First-principles data

compound & symmetry & system & functional & remark & result \\
\hline
H-terminated Ge(111) (one H per surface Ge atom) & - & etch step (*Ge)GeCl3 → *GeCl + GeCl2(g) (GeCl2 leaving; once the site has reacted with 2 HCl), 1.25 nm² cell & r2SCAN+rVV10 & its k-points omit Γ, so the gap may be too wide; may include the relief of strain in an etched pit & vacuum-referenced energy of the slab's highest occupied state after reaction and desorption of any volatile product -4.96 eV; vacuum-aligned lowest unoccupied level of the product slab, free of gaseous products -3.44 eV \\
molybdenite (molybdenum disulfide) & P6$_{3}$/mmc, No. 194 & N-Re pair (NS–ReMo), 2H polytype, at the measured lattice, charge 0, atom: Mo with 1 N at 2.03 Å and 5 S at 2.41 to 2.42 Å, 2.0 Å from the defect & r2SCAN ΔSCF & such values missed their lab check, which had only other elements & binding-energy shift of the Mo 3d photoemission peak from its position in the defect-free material 0.11 eV; initial-state component of the molybdenum 3d XPS chemical shift, referenced to the defect-free host 0.08 eV; ΔE$_{B}$(Mo 3d) due to final-state effects (vs. the pristine host) 0.03 eV \\
slab model of the tetragonal HfO$_{2}$ (110) surface (P42/nmc, free-standing, 6 cation layers) & - & indexed on a 3.6 × 3.6 × 5.2 Å cell, with 2 NH3 taken up on each face per 26 Å² cell & r2SCAN+rVV10 & not checked against measurements; it may have no barrier to the lower form; only metastable & effective coordination number (ECN) in cation layer 1 from the surface, top and bottom averaged 6.75; effective coordination number (ECN) in cation layer 2 from the surface, top and bottom averaged 6.6; effective coordination number (ECN) in cation layer 3 from the surface, top and bottom averaged 6.8 \\
Sb2Te3 & R-3m & tetradymite structure, in tension along [2-1-10], other stresses relaxed & r2SCAN+rVV10 & past the first instability in r2SCAN+rVV10 & relative change in volume ΔV/V$_{0}$ under 20% tensile strain -0.4 %; relative change in volume ΔV/V$_{0}$ under 22.5% tensile strain -0.3 %; relative change in volume ΔV/V$_{0}$ under 24.2% tensile strain -0.3 %; relative change in volume ΔV/V$_{0}$ under 25% tensile strain -0.4 %; relative change in volume ΔV/V$_{0}$ under 25.6% tensile strain -0.4 %; relative change in volume ΔV/V$_{0}$ under 26.2% tensile strain -0.7 % \\
saddle point for the gas-phase InCl$_{3}$ + CH$_{3}$SH → In(CH$_{3}$S)Cl$_{2}$ + HCl protonolysis reaction & - & singlet path & ωB97X-D3(BJ) & - & In···Cl separation in the bond undergoing cleavage 2.65 Å; MBO(In–Cl) for the breaking bond 0.43; H···S separation in the bond undergoing cleavage 1.85 Å; MBO(H–S) for the breaking bond 0.30; forming In–S bond length 2.42 Å; Mayer bond order of the forming In-S bond 0.83 \\
H_i in amorphous InGaZnO$_{4}$ generated with a cooling rate of 3 K/ps & - & 168-atom sample no. 1 & HSE06 + transition-state theory with r2SCAN prefactors & a learned potential made the glass; the activation energy is too high, to judge by measurements; corrected for the glass's own relaxation & log₁₀(D / cm² s⁻¹) in charge state +1 at 100 °C -18.7; log₁₀(D / cm² s⁻¹) in charge state +1 at 200 °C -14.8; log₁₀(D / cm² s⁻¹) in charge state +1 at 300 °C -12.3 \\
B1 magnesium oxide & - & Os replacing Mg (OsMg), charge +2, spin 1, about D4h symmetry, nucleus: Mg with 6 O at 2.04 to 2.17 Å, 3.04 Å from the atom with the most spin, mean of 8 alike & HSE06 & the isotropic part lacks core polarization & isotropic part of the ²⁵Mg hyperfine tensor -0.98 MHz; b(²⁵Mg) = (A∥ − a)/2 -0.19 MHz \\
cubic gallium arsenide & - & S-Si pair (SAs–SiGa), charge 0, atom: Ga with 1 S at 2.35 Å and 3 As at 2.43 to 2.45 Å, 2.3 Å from the defect & r2SCAN & - & net Bader charge on Ga in the ground state 0.78 e; change in Ga Bader charge relative to the perfect crystal 0.11 e \\
hexagonal Ru (ruthenium) & P6$_{3}$/mmc & Si-F pair (Si on Ru's site and F off-centre on a vacant Ru site), 96-atom host supercell & r2SCAN & not checked against measurements; may include binding to the vacancy beside F; the interaction reaches far, so further shells and periodic images may matter; only an order of magnitude, with no vibrational entropy & log10 of the equilibrium association constant K = [XY]/([X][Y]) in dilute solution at 100 °C (pair and free-solute concentrations per host atom) 6.1; log10 of the equilibrium association constant K = [XY]/([X][Y]) in dilute solution at 400 °C (pair and free-solute concentrations per host atom) 3.8 \\
Hf(NH$_{3}$)I$_{4}$(ad) → Hf(NH$_{2}$)(HI)I$_{3}$(ad) on HfN(100) (Hf/N-terminated) & - & - & harmonic transition-state theory on optB88-vdW//rev-vdW-DF2 & the same calculation in rev-vdW-DF2 missed its lab check on barriers & lg(k$_{fwd}$/s⁻¹) at 200 °C -2.9; lg(k$_{fwd}$/s⁻¹) at 300 °C -0.3; lg(k$_{fwd}$/s⁻¹) at 400 °C 1.5; log10 k$_{r}$ (s⁻¹) for the reverse reaction at 300 °C 9.8 \\
O-adsorbed Ir(111) (θ = 23.6 O/nm², initially adsorbate-free surface) & - & reaction H2O(g) → O(surface) + H2(g), 0.76 nm² cell & rev-vdW-DF2//r2SCAN+rVV10 & r2SCAN+rVV10 missed its lab check; a rebuilt layer, which a real surface needn't reach; r2SCAN+rVV10's magnetism here may be an artefact & mean ΔE$_{rxn}$ from zero up to this coverage 1.30 eV \\
amorphous InGaZnO_x (In/Ga/Zn molar ratio 3/2/1) & - & O atom (bonded to 1 In and 2 Ga; 2.97 Å from the defect) at an O vacancy holding one H (charge -1; as H on metal; the missing O was bonded to 1 In, 1 Ga and 1 Zn; nearest metals In at 1.7 Å, Ga at 1.8 Å, Ga at 2.7 Å, Ga at 3.1 Å and In at 3.7 Å) & r2SCAN & such values missed their lab check; a learned potential made the glass; metals trap two of the electrons, and in HSE06 such forms are almost never as stable as charge +1; includes a lasting rearrangement of the glass & ¹⁷O QCC (C_Q) 5.21 MHz; η$_{Q}$ 0.57 \\
interstitial oxygen near the 4H-SiC(1$\bar{1}$00)/SiO$_{2}$ interface & - & 0.1 Å into the amorphous SiO2 from interface 2, bonded to 3 Si at charge +2, bonded to 2 Si at charge -2 & HSE06 & one site in one model; its rebonding leaves an atom further out short of a bond; its depth differs with its charge; this method missed its lab check & U_eff (q = -1) -0.62 eV \\
gaseous SiF2(NiPr2) & - & name: (diisopropylamido)difluorosilicon & binary-encounter-Bethe (BEB) theory on G0W0 levels//ωB97X-D3(BJ) & not checked against measurements & electron energy at which the ionization cross section peaks 80 eV \\
V_O with 2 added F near the a-HfO$_{2}$/a-InGa$_{3}$Zn$_{2}$O$_{8}$ interface & - & 6.3 Å into the amorphous InGa3Zn2O8 from interface 1 & HSE06 & one site in one model; a nearby site is lower; a lower state of another sort isn't counted; a lower structure may be missing; not checked against measurements & F binding energy, positive when bound, referenced to 2 separate F_i 5.4 Å into a-InGa$_{3}$Zn$_{2}$O$_{8}$, E$_{F}$ at the VBM of a-InGa$_{3}$Zn$_{2}$O$_{8}$ 3.55 eV; binding energy relative to 2 separated F interstitials 5.4 Å deep in amorphous InGa$_{3}$Zn$_{2}$O$_{8}$ (positive for binding), with the Fermi level at the a-InGa$_{3}$Zn$_{2}$O$_{8}$ midgap 3.55 eV \\
interstitial H in amorphous In-Ga-Mg oxide (In:Ga:Mg = 1:1:1) & - & 154-atom sample no. 6 & HSE06 & a learned potential made the glass; not checked against measurements; the RPA puts such levels lower in energy & position of the (+1/-1) defect level below the bottom of the conduction band (energetically most favourable site for each charge, hydride centres only at -1) -0.47 eV; (+1/-1) charge transition level below the conduction band minimum, between the most stable site of each charge state 0.04 eV \\
hydroxylated α-Al2O3(0001), with 15.3 bridging OH per nm² & - & band of the Si-O stretch of O bonded to two Al and Si (one mode per cell) at the reacting site after the step O-H* + Si(nPr)Cl3 → O-Si(nPr)Cl2* + HCl, 1.4 nm² cell & r2SCAN+rVV10 & the product may have lower forms & bond length averaged over the stretching bonds 1.611 Å; Cartesian interatomic force constant along the bond 28.6 eV/Å²; contribution of the assigned motion to the band 77 % \\
non-crystalline Ga-Zn oxide of metal composition Ga:Zn = 1:2 & - & O atom (neighbours Ga at 1.86 Å (which has 4 O), Zn at 2.01 Å (3 O), Zn at 2.05 Å (4 O), Zn at 2.15 Å (4 O); 2.57 Å from the defect) at an O vacancy with one H 3.9 Å away (charge -1; as H on metal; the missing O was bonded to 1 Ga and 3 Zn; the metals nearest to the vacant site are Zn at 1.5 Å, Zn at 1.6 Å, Zn at 1.8 Å, Zn at 2.0 Å and Zn at 3.3 Å) & HSE06 ΔSCF on r2SCAN geometries & not checked against measurements; a learned potential made the glass; metals trap two of the electrons, and in HSE06 such forms are almost never as stable as charge +1; without the cell's charged background, about 0.2 eV higher per unit of positive charge & O 1s core-level binding energy shift relative to the O average in the defect-free film 0.14 eV \\
non-crystalline Ga-Zn oxide of metal composition Ga:Zn = 5:1 & - & Ga atom (bonded to 4 O; 2.47 Å from the defect) at interstitial H (charge -1; as a hydroxyl; nearest metals Ga at 2.4 Å, Ga at 2.5 Å, Ga at 2.6 Å, Ga at 2.6 Å and Ga at 2.9 Å) & HSE06 on r2SCAN geometries & such values missed their lab check; a learned potential made the glass; metals trap two of the electrons; includes a lasting rearrangement of the glass & C_Q(⁷¹Ga) -32.1 MHz \\
dissociation of adsorbed H$_{2}$O into adsorbed OH and H on Mo(110) at an EtCp precoverage of 2.3 nm⁻² & - & 1.75 nm² cell & RPBE//rev-vdW-DF2 & the reactant is unbound in this method, so this means little & transition-state energy relative to the adsorbed reactant 0.35 eV \\
non-crystalline In-Zn oxide of metal composition In:Zn = 2:1 & - & O atom (bonded to 3 In and 1 Zn; 3.59 Å from the defect) at an O vacancy (charge +2; the missing O was bonded to 4 In; nearest metals In at 2.4 Å, In at 2.4 Å, In at 2.7 Å, In at 2.9 Å and Zn at 3.6 Å) & LAK on r2SCAN geometries & such values missed their lab check; a learned potential made the glass & ¹⁷O QCC (C_Q) 1.54 MHz \\
polar Pca2₁ orthorhombic ZrO$_{2}$ & - & (101) film at -1% biaxial strain, uniform polarization reversal through the tetragonal structure & HSE06 on r2SCAN+rVV10 geometries & not checked against measurements & energy barrier for polarization reversal 42.7 meV per formula unit \\
amorphous InGaZnO_x (In/Ga/Zn molar ratio 2/3/1) & - & Ga atom (bonded to 4 O; 1.89 Å from the defect) at an O vacancy (charge +2; the missing O was bonded to 1 In, 1 Ga and 1 Zn; nearest metals Zn at 1.7 Å, Ga at 1.9 Å, In at 2.3 Å, Ga at 3.5 Å and Ga at 3.8 Å) & r2SCAN & such values missed their lab check; a learned potential made the glass; the sign means little, as η is near 1 & C_Q(⁷¹Ga) 13.6 MHz; η$_{Q}$ 0.91 \\
Au (gold) & Fm$\bar{3}$m, No. 225 & unsupported 0.71-nm-thick nanosheet with (111) faces, made, 3 atomic layers, with 6.8 O atoms/nm² adsorbed in an ordered layer on the top face, 300 K, current along [10-1] & r2SCAN & not checked against measurements; partly reconstructed from the ideal cut; the adsorbed layer is unstable against desorbing as molecules & G$_{ball}$/W (ΔE$_{F}$ = -0.2 eV) 4.51 G₀/nm; G$_{ball}$/W (ΔE$_{F}$ = -0.1 eV) 4.68 G₀/nm; G$_{ball}$/W (ΔE$_{F}$ = +0.1 eV) 4.45 G₀/nm; G$_{ball}$/W (ΔE$_{F}$ = +0.2 eV) 4.42 G₀/nm \\
amorphous InGaZnO_x (In/Ga/Zn molar ratio 1/2/1) & - & metal with a share of the trapped electrons at an O vacancy (charge 0) & HSE06 ΔSCF on r2SCAN geometries & not checked against measurements; a learned potential made the glass; some sites include a lasting rearrangement of the glass & average In 3d binding energy shift for 17 sites occupied by In, with respect to the In average in the defect-free film -0.39 eV; ΔE$_{B}$(In 3d) relative to the In average in the defect-free film (minimum of 17 In sites) -1.02 eV; maximum ΔE$_{B}$(In 3d) over 17 In-occupied sites, referenced to the mean for In in the defect-free film 0.20 eV; intersite spread in the chemical shift of the In 3d photoelectron binding energy (1σ, restricted to the 17 sites where that atom is In) 0.36 eV; mean In 3d binding energy of the 3 sites bound to 3 O minus that of all In atoms in the defect-free film -0.26 eV; mean In 3d binding energy of the 10 sites bound to 4 O minus that of all In atoms in the defect-free film -0.35 eV \\
WSe$_{2}$ monolayer & - & one impact of a neutral 35 eV Ar atom, incident along the normal, on a line that passes 0.51 Å from Se at the top and 1.48 Å from W 1.7 Å below the top, slab at 0 K & r2SCAN & not checked against measurements; a longer run might end differently; one trajectory, not a mean & energy of the relaxed post-impact slab and all outgoing species at rest, relative to the initial slab plus the isolated projectile 5.33 eV \\
hydroxylated wurtzite ZnO(0001) (5.6 bridging OH/nm²) & - & surface Zn atom (bonded to 4 O, and to Cl of the adsorbate; 1.2 Å below the adsorbate-free surface's top heavy atom) beside reacted TaCl5 (split into Cl4Ta (on O and Zn) and Cl (on Zn)), coverage 0.92 per nm² & PBEsol ΔSCF on r2SCAN+rVV10 geometries & its lab check passed, but had no case like this; the slab has an unscreened polarization field; the slab's own field lowers the top's lines by roughly 0.2 eV against the substrate's; other products may be lower & zinc 2p3/2 core-electron binding energy shift (ΔCEBE) from the same level in the substrate 0.21 eV \\
one Ru adatom on strained Pt(111) (ε$_{xx}$ = ε$_{yy}$ = +3%) & - & - & transition-state theory on RPBE with PBEsol's prefactor & not checked against measurements & k$_{hop}$ per path along the easiest direction (T = 25 °C) 150000 s⁻¹; k$_{hop}$ per path along the easiest direction (T = 100 °C) 4.8e+06 s⁻¹; k$_{hop}$ per path along the easiest direction (T = 250 °C) 2.5e+08 s⁻¹; k$_{hop}$ per path along the easiest direction (T = 400 °C) 2.2e+09 s⁻¹ \\
β-gallium oxide & - & Al-vacancy pair (AlGa–VO), on the Ga site with 6 O neighbours at a mean 2.00 Å and the O site with 4 Ga neighbours at a mean 2.01 Å, net spin 0 μB at charge +2 and 1 μB at charge +1, in a metastable form at charge +1 & r2SCAN & one charge is never the lowest (negative U); it has rearranged away from the named sites; the pair isn't bound at some charges; the host also self-traps holes; from an extrapolated curve; such barriers missed their lab check, and real ones can be far lower & ΔE$_{b}$ for h⁺ capture (Marcus), initial charge state +1 1.46 eV \\
B$_{4}$C (boron carbide) & Cm, No. 8 & Se replacing C (SeC), on the 2a site with 6 B neighbours at a mean 1.74 Å & r2SCAN & - & nearest-neighbor Se-B distance (charge state +2) 1.89 Å; off-centre displacement of the Se atom at charge +2 0.15 Å; nearest-neighbor Se-B distance (charge state 0) 1.86 Å; off-centre displacement of the Se atom at charge 0 0.56 Å; nearest-neighbor Se-B distance (charge state -2) 1.91 Å; off-centre displacement of the Se atom at charge -2 0.76 Å \\
amorphous Ga-Zn oxide (Ga:Zn = 1:1) & - & Zn atom (bonded to 3 O and 1 H; to 4 O without the defect; 1.82 Å from the defect) at an O vacancy holding two H (charge 0; as two H on metals; the missing O was bonded to 1 Ga and 2 Zn; nearest metals Ga at 1.8 Å, Zn at 2.0 Å, Zn at 2.1 Å, Zn at 2.8 Å and Zn at 3.7 Å) & r2SCAN & not checked against measurements; a learned potential made the glass; with the core hole its sign may differ & Zn 1s binding energy shift in the initial-state approximation, relative to the Zn mean in the pristine film 0.36 eV; Zn 1s binding energy shift in the initial-state approximation, relative to the same atom without the defect 1.17 eV \\
Si(100)(2×1) with two Cl atoms per dimer (one on each Si) & - & etch step (*Si)2(*SiCl)SiCl + CF3(g) → (*Si)2SiCl(CF3) + *SiCl• (CF3• breaking the Si-Si dimer bond), 1.18 nm² cell & r2SCAN+rVV10 & this method missed its lab check on barriers; a lower path may exist; semilocal DFT tends to lower or remove radicals' barriers & barrier height ΔE‡ above the adsorbed pre-reaction complex 0.76 eV; transition state energy E$_{TS}$ referenced to the free reactants 0.58 eV; reverse activation energy 0.86 eV; overall reaction barrier, taken as the greatest climb from any state to one after it 0.76 eV \\